With HSE06 with spin–orbit coupling, we obtain for negative charge carriers (e⁻) in BaMo$_{2}$O$_{12}$P$_{2}$ [P2$_{1}$/c, no. 14] (remark: The electrons are so heavy that they may hop rather than move in bands, which the calculation assumes) a thermopower S with 1e+18 carriers/cm³ at 900 K of -839 uV/K, a thermopower S with 1e+19 carriers/cm³ at 900 K of -640 uV/K, a thermopower S with 1e+20 carriers/cm³ at 900 K of -442 uV/K and a thermopower S with 1e+21 carriers/cm³ at 900 K of -243 uV/K. Calculations on Sn3TeSeS [P2_1/m] with HSE06 with spin–orbit coupling yield a 300 K intrinsic carrier concentration of 2.4e+14 cm^-3, a 600 K intrinsic carrier concentration of 1.5e+17 cm^-3 and a 900 K intrinsic carrier concentration of 1.8e+18 cm^-3. Calculations on marcasite-type OsAs$_{2}$ with r²SCAN with spin–orbit coupling (remark: The undoped crystal's own electrons and holes change the coefficient by 10 μV/K or more up to 10¹⁸ per cm³ at 600 K and up to 10¹⁹ at 900 K, and the second set's often at heavier doping and lower temperature too. Those values, of which some even have their sign reversed, hang on the gap, and on giving electrons and holes the same relaxation time. r2SCAN usually makes a gap too narrow. HSE06 gives these bands a gap of 1.20 eV) yield a 600 K intrinsic carrier concentration of 1.9e+17 cm^-3 and a 900 K intrinsic carrier concentration of 4.3e+18 cm^-3. With PBEsol with spin–orbit coupling, we obtain for half-Heusler MgCuBi [F-43m] a plasma frequency of 3.4 eV, a r.m.s. band velocity at the Fermi level of 0.73 ×10⁶ m/s, a logarithmic average phonon frequency ω$_{log}$ of 10 meV, a ħω̄_2 of 14 meV, a λ⟨ω²⟩ of 34 meV² and an energy below which phonons contribute 50% of the EPC constant λ of 9.2 meV. With r²SCAN+rVV10, we obtain for SnUTe [P4/nmm, no. 129] a N(E$_{F}$) including spin-orbit coupling of 1.04 per eV per atom. Calculations on β-GaO$_{2}$H (at 300 K) with DFT-r2SCAN yield an a-axis lattice thermal conductivity of a single 100 nm grain of 12 W/mK, an intragranular κ$_{lat}$ along the b axis (grain size 100 nm) of 6.4 W/mK and an intragranular κ$_{lat}$ along the c axis (grain size 100 nm) of 7.0 W/mK. With DFT-r2SCAN, we obtain for Gd2Si2O7 [P-1] (at 300 K) a phonon frequency at 50% of cumulative κ$_{lat}$ (grain size 100 nm) of 70 1/cm and a phonon frequency at 90% of cumulative κ$_{lat}$ (grain size 100 nm) of 248 1/cm. With DFT-r2SCAN, we obtain for Na5TaO5 [C2/c] an ion-clamped dielectric constant of 2.76, an ε$_{0}$ − ε$_{∞}$ of 4.25, a real part of the refractive index of 1.66, a birefringence of 0.084, a R (below E$_{g}$) of 0.062 and an electronic dipole polarizability of 13.5 Å³ per formula unit. With DFT-r2SCAN, we obtain for Ga2TiO5 [P21] (remark: signs depend on the cell's orientation) a piezoelectric strain tensor component d$_{14}$ of 0.6 pC/N, a piezoelectric strain tensor component d$_{16}$ of 1.2 pC/N, a piezoelectric strain tensor component d$_{21}$ of -3.5 pC/N, a piezoelectric strain tensor component d$_{22}$ of -2.0 pC/N, a piezoelectric strain tensor component d$_{23}$ of 4.4 pC/N and a piezoelectric strain tensor component d$_{25}$ of -6.4 pC/N. Calculations on InF$_{2}$ [C2/c, no. 15] with DFT-r2SCAN yield a phonon contribution to the Helmholtz free energy (T = 50 K) of 38 meV/atom, a phonon contribution to the Helmholtz free energy (T = 100 K) of 34 meV/atom, a phonon contribution to the Helmholtz free energy (T = 200 K) of 14 meV/atom, a phonon contribution to the Helmholtz free energy (T = 298 K) of -15 meV/atom, a phonon contribution to the Helmholtz free energy (T = 600 K) of -146 meV/atom and a phonon contribution to the Helmholtz free energy (T = 1000 K) of -377 meV/atom. Calculations on holes in Ag2GeSiTe4 [Fmm2] with r²SCAN with spin–orbit coupling (remark: The undoped crystal's own electrons and holes change the coefficient by 10 μV/K or more up to 10¹⁸ per cm³ at 300 K, up to 10¹⁹ at 600 K and up to 10²⁰ at 900 K, and the second set's often at heavier doping and lower temperature too. Those values, of which some even have their sign reversed, hang on the gap, and on giving electrons and holes the same relaxation time. r2SCAN usually makes a gap too narrow. HSE06 gives these bands a gap of 0.41 eV) yield a maximum S²σ/τ at 300 K of 8.4 ×10¹⁰ W/(m K² s), a maximum S²σ/τ at 600 K of 28 ×10¹⁰ W/(m K² s) and a maximum S²σ/τ at 900 K of 49 ×10¹⁰ W/(m K² s). With r²SCAN with spin–orbit coupling, we obtain for free holes in RhScMgO$_{4}$ [Imma, no. 74] a thermopower S with 1e+18 carriers/cm³ at 300 K of 575 uV/K, a thermopower S with 1e+19 carriers/cm³ at 300 K of 377 uV/K, a thermopower S with 1e+20 carriers/cm³ at 300 K of 190 uV/K and a thermopower S with 1e+21 carriers/cm³ at 300 K of 66 uV/K. Calculations on negative charge carriers (e⁻) in ordered Ba$_{0.5}$Sr$_{0.5}$AgSF [P4mm, no. 99] with r²SCAN with spin–orbit coupling yield a thermopower S with 1e+18 carriers/cm³ at 900 K of -527 uV/K, a thermopower S with 1e+19 carriers/cm³ at 900 K of -331 uV/K and a thermopower S with 1e+20 carriers/cm³ at 900 K of -152 uV/K. With r²SCAN+rVV10 and r²SCAN, we obtain for 3R-ZrCl$_{2}$ [R3m, no. 160] a mean longitudinal optical phonon energy of 35 meV. With DFT-r2SCAN, we obtain for Mg2PN3 [Cmc21] a one-dimensional rms displacement of Mg atoms at 298 K of 0.074 Å, a one-dimensional rms displacement of P atoms at 298 K of 0.052 Å and a one-dimensional rms displacement of N atoms at 298 K of 0.069 Å. Calculations on CaCuP2O7 [P21/c] (at 600 K) with DFT-r2SCAN yield a third- to second-order force ratio F$_{3}$/F$_{2}$ in percent at classical thermal displacements of 20, a 100 × τ$_{4ph}$⁻¹/τ$_{total}$⁻¹ for heat-carrying modes of 13 and a percentage of lattice thermal conductivity from wave-like tunnelling of 41. Calculations on Sc$_{2}$Te$_{5}$O$_{13}$ [P-1, no. 2] with r²SCAN+rVV10 yield a mean on-site interatomic force constant (IFC) for Sc of 215 N/m, a mean on-site interatomic force constant (IFC) for Te of 432 N/m and a mean on-site interatomic force constant (IFC) for O of 204 N/m. With HSE06 with spin–orbit coupling, we obtain for free holes in Zn$_{2}$CdO$_{3}$ [Cc, no. 9] a thermopower S with 1e+18 carriers/cm³ at 300 K of 661 uV/K, a thermopower S with 1e+19 carriers/cm³ at 300 K of 464 uV/K, a thermopower S with 1e+20 carriers/cm³ at 300 K of 274 uV/K and a thermopower S with 1e+21 carriers/cm³ at 300 K of 107 uV/K. With DFT-r2SCAN, we obtain for CaBiO3 [R3] a n$_{o}$ of 2.449 and a refractive index for light polarized along the c axis of 2.469. With r²SCAN+rVV10, we obtain for AgLaSrS$_{3}$ [P2$_{1}$/m, no. 11] (at 300 K) a phononic part of the thermal conductivity for heat flow along the crystallographic a axis of 1.1 W/mK, a lattice thermal conductivity along the b axis of 1.4 W/mK and a c-axis lattice thermal conductivity of 1.1 W/mK. With DFT-r2SCAN, we obtain for BaGa4O7 [P63/m] (at 300 K) a third- to second-order force ratio F$_{3}$/F$_{2}$ in percent at classical thermal displacements of 16, a 100 × τ$_{4ph}$⁻¹/τ$_{total}$⁻¹ for heat-carrying modes of 6 and a percentage of lattice thermal conductivity from wave-like tunnelling of 7. With r²SCAN+rVV10 and r²SCAN, we obtain for BeHg$_{3}$Te$_{4}$ [I-42m, no. 121] an orientationally averaged clamped-ion permittivity of 11.64. With r²SCAN+U, we obtain for MoNb$_{9}$O$_{25}$ [C2, no. 5] a mean on-site interatomic force constant (IFC) for Nb of 456 N/m, a mean on-site interatomic force constant (IFC) for Mo of 927 N/m and a mean on-site interatomic force constant (IFC) for O of 213 N/m. With r²SCAN with spin–orbit coupling, we obtain for CdCu$_{2}$GeTe$_{3}$Se [Cm, no. 8] (remark: The undoped crystal's own electrons and holes change the coefficient by 10 μV/K or more up to 10¹⁹ per cm³ at 300 K, up to 10²⁰ at 600 K and up to 10²⁰ at 900 K, and the second set's often at heavier doping and lower temperature too. Those values, of which some even have their sign reversed, hang on the gap, and on giving electrons and holes the same relaxation time. r2SCAN usually makes a gap too narrow. HSE06 gives these bands a gap of 0.52 eV) a thermopower of the undoped material at 300 K assuming DOS-proportional scattering of -101 uV/K, a thermopower of the undoped material at 600 K assuming DOS-proportional scattering of -94 uV/K and a thermopower of the undoped material at 900 K assuming DOS-proportional scattering of -78 uV/K.